| Crystal | Case | Method | Remark | Transition level above valence band of 4H-SiC (+1/-1) [eV] |
|---|---|---|---|---|
| N on C's site near the interface of SiO2 on the polar faces of 4H-SiC | 3.9 Å into the 4H-SiC from interface 1, the Si face, (0001), of 4H-SiC against SiO2, at a site bonded to 4 Si | TASK | one site in one model; the same calculation in HSE06 missed its lab check | 2.88 |